First-principles data

Formula; Symmetry; System; lab value; Functional; Remark; Result
CuFe(CO3)2; P-1; -; -; r2SCAN; the magnetic order is undecided; net magnetic moment 0.0 μB per atom
Cr2Ni3Ga2B2; Cmmm; -; -; PBE; -; "largest atomic moment 0.60 μB; magnetisation 0.00 T; size of the spin polarisation at Fermi level 0.0 %; lead of parallel spins over the best other order -6 meV per magnetic atom"
Pu2C3-type Ce2C3; -; -; -; PBE; -; volume 15 Å³ per atom
Cu3Fe4ScO12; Im-3; -; -; r2SCAN+U; -; calculated band gap 0.9 eV
Na2TaNbO6; R3; -; -; r2SCAN; -; formation energy -2.8 eV per atom
Nb3Au2(001) slab; I4/mmm; -; -; r2SCAN; -; surface energy 1.6 J/m²
alpha-MnSe; -; double counting: following, kelvin: 600; MnSe (NaCl type, Fm-3m): band gap 2.5 eV; PBEsol+DMFT at 600 K, paramagnetic; -; "gap of the paramagnet by DMFT 2.0 eV; paramagnet's largest lasting local moment along one axis by DMFT 4.8 μB; largest instantaneous local moment along one axis by DMFT 4.81 μB"
Rb3Cl2; R-3m; -; -; optB86b-vdW; -; "density 2.44 g/cm³; energy above competing phases 38 meV/atom; states at Fermi level 0.18 per eV per atom"
AuUS; P4/nmm; -; -; PBE; -; formation energy -0.9 eV per atom
Ge3O3(BO3)2; R32; spin-restricted; -; PBE; -; formation energy -1.9 eV per atom
Rb3CrMn2P3; Cmme; -; -; r2SCAN; -; formation energy -0.6 eV per atom
Zr3Cu4Si2; P-62m; -; -; PBE; -; formation energy -0.5 eV per atom
Li2Co5O8; C2/m; -; -; r2SCAN+U; -; "largest atomic moment 2.58 μB; magnetisation 0.00 T; lead of parallel spins over the best other order -7 meV per magnetic atom"
Na2WTcO6; P-1; -; -; r2SCAN+U; -; calculated band gap 1.8 eV
LaYCI2; R3m; start: r²SCAN; -; GW (G₀W₀@r2SCAN); -; calculated band gap 1.4 eV
ScBC; P6_3/mmc; -; -; r2SCAN+rVV10; -; "density 4.22 g/cm³; energy above competing phases 29 meV/atom; states at Fermi level 0.11 per eV per atom"